DFT results

We ran ωB97M-V//r²SCAN+rVV10 on the reaction O-[C6H11]* + HfCp(NMe2)3 → O-Hf(C5H5)(NMe2)2* + [C6H11]NMe2 (HfCp(NMe2)3 = (cyclopentadienyl)tris(dimethylamido)hafnium) at a full inhibitor layer of 3-hexyne (bound by hexyne + H* → C6H11*; 2.5 per nm²), less one molecule per cell, on a-HfO2 slab with 6.7 surface OH per nm² (in-plane cell area 1.19 nm²) (remark: not checked against measurements; one patch of a glass that a learned potential made) and found that its energy change of reaction from isolated reactants to adsorbed products is -1.95 eV and its ΔE, separated reactants → separated products is -1.23 eV.
We ran r²SCAN+rVV10//rev-vdW-DF2 on CH3CH* → CH2CH* + H* on the Si-terminated C54-TiSi2(111) surface (remark: not checked against measurements) and found that its ΔE_rxn (species adsorbed separately) is -0.04 eV.
When the reaction F* + SiF3* → SiF4 (ligand's removal by a reducing agent's fragment; following SiF4 → SiF3* + F*; the grafted Si is bonded to one Ir of the surface) on clean Ir(111) (in-plane supercell area 1.02 nm²) is calculated with RPBE//r²SCAN+rVV10 (remark: not checked against measurements), the reaction energy with products at infinite separation is -1.18 eV, the E_rxn, adsorbed final state, no desorption is -0.94 eV and the desorption energy of the gaseous product is -0.23 eV.
We ran r²SCAN+rVV10//rev-vdW-DF2 on the reaction AlH2(Me-amd)* → AlH(Me-amd)* + H* on Al/Sc-terminated Al3Sc(111) (Me-amd: N,N'-dimethylacetamidinate) (remark: this method puts whole depositions too far uphill) and found that its ΔE_rxn (species adsorbed separately) is -0.81 eV.